Simulation summary

| compound | space group | method | result |
|---|---|---|---|
| K<sub>2</sub>LaPaS<sub>4</sub> (potassium lanthanum protactinium sulfide) | P2/m | r2SCAN+rVV10 | shortest Pa–S distance 2.81 Å; shortest La–S distance 2.90 Å; shortest K–S distance 3.15 Å |
| K<sub>3</sub>(O<sub>2</sub>)<sub>2</sub>Cl | Immm | r²SCAN | first-neighbor distance r(O–O) 1.33 Å; shortest K–O distance 2.63 Å; shortest K–Cl distance 2.93 Å |
| Y<sub>8</sub>Ge<sub>5</sub>P | I-4 | r²SCAN | shortest Y–P distance 2.84 Å; shortest Y–Ge distance 2.88 Å |
| RbTl2CaCl5 | Immm | r2SCAN+rVV10 | shortest Ca–Cl distance 2.58 Å; shortest Tl–Cl distance 3.08 Å; shortest Rb–Cl distance 3.70 Å |
| Rh3Te2 | Ibam | r²SCAN | shortest Rh–Te distance 2.55 Å |
| BaAg<sub>2</sub>U<sub>2</sub>S<sub>7</sub> (barium silver uranium sulfide) | I4/mmm | r2SCAN+rVV10 | shortest U–S distance 2.53 Å; shortest Ag–S distance 2.63 Å; shortest Ba–S distance 3.48 Å |
| K2ZnSn2Se6 | P4/ncc | r2SCAN+rVV10 | shortest Sn–Se distance 2.51 Å; shortest Zn–Se distance 2.51 Å; shortest K–Se distance 3.34 Å |
| Fr3OI | P63/mmc | r2SCAN+rVV10 | shortest Fr–O distance 2.87 Å; shortest Fr–I distance 4.08 Å |
| kaliochalcite (KCu<sub>2</sub>H<sub>3</sub>S<sub>2</sub>O<sub>10</sub>) | - | r2SCAN+U | shortest H–O distance 0.98 Å; shortest S–O distance 1.45 Å; shortest Cu–O distance 1.96 Å; shortest K–O distance 2.74 Å |
| PoCl3F | C2/m | r2SCAN+rVV10 | shortest Po–F distance 2.18 Å; shortest Po–Cl distance 2.42 Å |
| Ca<sub>2</sub>Rh<sub>2</sub>O<sub>7</sub> (calcium rhodium oxide) | Fd-3m | r²SCAN | shortest Rh–O distance 1.95 Å; shortest Ca–O distance 2.20 Å |
| SnGe<sub>2</sub>Se<sub>3</sub> | P3m1 | r2SCAN+rVV10 | shortest Ge–Se distance 2.67 Å; shortest Sn–Se distance 2.80 Å |
| Ca-Zn compound CaZn<sub>4</sub> | I4/mmm | r²SCAN | first-neighbor distance r(Zn–Zn) 2.43 Å; shortest Ca–Zn distance 2.99 Å |
| Hf5Ga | Cmmm | r²SCAN | shortest Hf–Ga distance 3.06 Å; first-neighbor distance r(Hf–Hf) 3.06 Å |
| Bi<sub>2</sub>ZnZrO<sub>6</sub> (bismuth zinc zirconium oxide) | R3 | r²SCAN | shortest Zr–O distance 2.03 Å; shortest Zn–O distance 2.04 Å; shortest Bi–O distance 2.25 Å |
| La3Si5 | Cmcm | r²SCAN | first-neighbor distance r(Si–Si) 2.48 Å; shortest La–Si distance 3.05 Å |